DFT results

Si solute at the Σ9(221)[1$\bar{1}$0] STGB in fcc Ir (one solute atom per 0.89 nm²) was studied in r2SCAN (remark: not checked against measurements), where its surface segregation energy from a substitutional site in bulk Ir, solute at its most stable site on either fracture surface (negative if bound) equals -1.65 eV.